Simulation summary

1. W₂MoN₃ (P6̄m2, #187), (0001)-plane biaxial strain: -1%: PET-MAD-S 1.6 (machine-learned potential) atomic volume 10.0 A^3/atom